DFT results

- IrPd$_2$AgO$_6$ (R3, #146): r2SCAN N(E) within ~0.2 eV of E$_F$ 0.567 states/eV per atom
- In$_5$N$_3$As$_2$ (I4/mmm, #139): LDA N(E) within ~0.2 eV of E$_F$ 0.428 states/eV per atom
- PdNiSn$_2$ (P4mm, #99), +4.5% biaxial strain in the (001) plane, other dimensions held: v2-sregTM N(E) within ~0.2 eV of E$_F$ 0.462 states/eV per atom, Fermi-surface average of v$_F$ 5.347 10⁵ m/s
- La$_2$Ir$_2$Ag (Cmmm, #65): PBEsol N(E) within ~0.2 eV of E$_F$ 0.580 states/eV per atom